[r2SCAN+SOC] Rh4PtGa5 in P4/mmm, (110) face, 8.3 Å film: D(E) averaged from about 0.2 eV below to about 0.2 eV above EF = 0.433 states/eV per atom
[r2SCAN] CaLaCo4P4 in P4/mmm, (101) face, 7.1 Å film: D(E) averaged from about 0.2 eV below to about 0.2 eV above EF = 0.415 states/eV per atom, largest local magnetic moment (spin contribution) = 0.000 μB
[HSE06] Zr6AuAg in I4/mmm, (100) surface, 6.7 Å film: D(E) averaged from about 0.2 eV below to about 0.2 eV above EF = 1.005 states/eV per atom
[r2SCAN] Sc2SbTe in R3m: D(E) averaged from about 0.2 eV below to about 0.2 eV above EF = 0.685 states/eV per atom, average band velocity magnitude at EF = 2.887 10⁵ m/s
[PBEsol] Hf2MnIr in P4/mmm, (110) face, 11.2 Å film: D(E) averaged from about 0.2 eV below to about 0.2 eV above EF = 0.635 states/eV per atom, DOS spin polarization near EF = -41.33 %, largest local magnetic moment (spin contribution) = 2.529 μB
[rev-vdW-DF2] LaPt4CuGa2 in R-3m, (11-20) face, 6.4 Å film: D(E) averaged from about 0.2 eV below to about 0.2 eV above EF = 0.537 states/eV per atom
[HSE06] SrPtAgGa2 in P4/nmm, (100) face, 8.8 Å film (remark: doubtful): D(E) averaged from about 0.2 eV below to about 0.2 eV above EF = 0.464 states/eV per atom
[EV93] MgLa3Pt2AuIn2 in Amm2: D(E) averaged from about 0.2 eV below to about 0.2 eV above EF = 0.702 states/eV per atom
[HSE06+D3(BJ)] AsP in R-3m: D(E) averaged from about 0.2 eV below to about 0.2 eV above EF = 0.074 states/eV per atom
[r2SCAN] BaAuO2 in R-3m: D(E) averaged from about 0.2 eV below to about 0.2 eV above EF = 1.532 states/eV per atom, average band velocity magnitude at EF = 1.503 10⁵ m/s
[PBEsol+SOC] plutonium (Pu) in Fddd (remark: doubtful: it relaxed to a cell whose proportions differ from the given one's by over 8%): D(E) averaged from about 0.2 eV below to about 0.2 eV above EF = 1.902 states/eV per atom, average band velocity magnitude at EF = 1.917 10⁵ m/s
[HSE06] CaZnGa3 in I-4m2, (100) face, 4.2 Å film (remark: doubtful): D(E) averaged from about 0.2 eV below to about 0.2 eV above EF = 0.305 states/eV per atom
[r2SCAN] Ba2RhNi in R3m, (11-20) surface, 6.4 Å film: D(E) averaged from about 0.2 eV below to about 0.2 eV above EF = 0.824 states/eV per atom, DOS spin polarization near EF = -23.16 %, largest local magnetic moment (spin contribution) = 0.306 μB
[HISS] Ta3WMo2 in P4/mmm, (101) face, 9.1 Å film: D(E) averaged from about 0.2 eV below to about 0.2 eV above EF = 0.609 states/eV per atom
[PBEsol] Ir4CuAl5 in P4/mmm, (110) face, 6.3 Å film: D(E) averaged from about 0.2 eV below to about 0.2 eV above EF = 0.497 states/eV per atom
[r2SCAN+D3(BJ)] ZrTi3Te8 in R-3m, sheet, 3 layers (remark: doubtful): D(E) averaged from about 0.2 eV below to about 0.2 eV above EF = 0.300 states/eV per atom